Simulation summary

With optB88-vdW//rev-vdW-DF2, we obtain for c-CH₂CH₂CH₂CH₂CH₂ on CoSi₂(110) with mixed Co/Si termination (remark: the same calculation in rev-vdW-DF2 missed its lab check) an E_ads (negative if bound) of -0.60 eV and an E_form using CH₄ gas and H₂ gas as references of 2.88 eV.
Calculations on Cl substituting for Co at the coincidence interface of Si-terminated CoSi₂(111) with Si-terminated 3C-SiC(111) (area per solute 1.10 nm², supercell with 9:13 surface cells, rotation angle 13.9°, in-plane strains in SiC of 1.5% and 1.5%) with PBEsol (remark: not checked against measurements; an idealized interface, with no sites tried inside the SiC; a lower, rearranged form isn't counted) yield a minimum segregation energy over all sites, relative to a substitutional site in bulk CoSi₂ (negative if bound) of -0.71 eV.
With r²SCAN, we obtain for a Zn atom (bonded to 4 O; 3.56 Å from the defect) at an O vacancy holding one H (charge +1; as H on metal; the missing O was bonded to 2 In and 2 Zn; nearest metals Zn at 1.9 Å, In at 2.2 Å, In at 2.4 Å, Zn at 2.7 Å and Zn at 3.6 Å) in amorphous indium zinc oxide with an atomic In:Zn ratio of 1:5 (remark: not checked against measurements; a learned potential made the glass; without the cell's charged background, about 0.2 eV higher per unit of positive charge; with the core hole its sign may differ) a ΔE_B(Zn 1s, initial state) with respect to the pristine-film Zn average of -0.05 eV and a defect-induced initial-state shift in the Zn 1s binding energy of the same atom of 0.11 eV.
Calculations on H interstitial at the 1/2⟨111⟩ 71° mixed dislocation in Ta [Im3̄m] (b = 1/2⟨111⟩, line direction ⟨111⟩, slip plane (110), defect spacing of 8.5 Å along the line) with PBEsol yield a nearest-neighbor distance of H in the bulk of 1.90 Å and a Löwdin charge of H in the bulk of -0.10 e.
Calculations on the In_{Hf}–Ta_{Hf} center in baddeleyite-type HfO₂ (charge -1, spin 1/2, about C1 symmetry, nucleus: Hf with 7 O at 2.05 to 2.25 Å, 3.43 Å from the atom with the most spin) with r2SCAN on HSE06 geometries yield a spin density integrated over the atom's Voronoi cell of 0.011 electrons.
Calculations on an extra Ge atom in organosilicate glass (SiCOH) with one methyl group to each Si (charge +1, Fermi level at mid-gap, mean over cells' lowest sites) with PBEsol on r2SCAN geometries (remark: not checked against measurements; the glass is a bond-switching model) yield a solution energy referenced to bulk Ge of 3.44 eV and a solution energy relative to a free germanium atom of -0.71 eV.
Calculations on the O_{As}–Si_{As} center in AsGa (charge -1, spin 1/2, about C1 symmetry, nucleus: As with 4 Ga at 2.44 to 2.47 Å, 2.47 Å from the atom with the most spin) with r2SCAN on HSE06 geometries (remark: this charge is never the stable one) yield a spin density integrated over the atom's Voronoi cell of 0.053 electrons.
Calculations on the reaction CH2CCH2* + O* → CH2CCH* + OH* on Pt(111) with r2SCAN+rVV10//rev-vdW-DF2 (remark: the same calculation in rev-vdW-DF2 missed its lab check) yield an activation barrier with respect to the separately adsorbed reactants of 1.44 eV.
Calculations on Cu_{La} in hexagonal La₂O₃ (charge -1, spin 1/2, about Cs symmetry, nucleus: La with 7 O at 2.34 to 2.94 Å, 5.01 Å from the atom with the most spin) with PBEsol on HSE06 geometries yield a spin density integrated over the atom's Voronoi cell of 0.006 electrons.
With HSE06 on r2SCAN geometries, we obtain for bulk GaAs (F-43m) in which 3.12% of the gallium sites are occupied by thallium (impurity density 6.9×10²⁰ cm⁻³) (periodic dopants in charge state q = 0, undoped lattice parameters from r2SCAN, w/o SOC) (remark: this method missed its lab check) a calculated E_g(doped) − E_g(undoped), taken between host-like band edges of -0.042 eV.
Calculations on the recoil ejection of Si(OH) from the surface of Si₀.₅Ge₀.₅(100) terminated with OH on the Si and H on the Ge of every mixed Si–Ge dimer, in an alternating arrangement along the row (kick along the outward normal to the group Si(OH) as a whole, which has 2 Si-Ge and 1 Si-Si bonds to the surface and whose Si lies 2.13 Å below the highest atom, 1.22 nm² cell at 0 K, one trajectory after a recoil of 8.098 eV) with r2SCAN molecular dynamics yield a Si(OH) displacement along the outward normal at t = 103.3 fs of 3.51 Å and a Si(OH) displacement along the outward normal at t = 128.52 fs of 4.02 Å.
With r²SCAN, we obtain for a pair of substitutional tantalum (replacing molybdenum) and interstitial oxygen atoms in Mo [Im3̄m] (108-site supercell, pair distance 3.76 Å, no shared host neighbors, O coordinated to 4 Mo) a nearest O–Mo separation of 1.94 Å.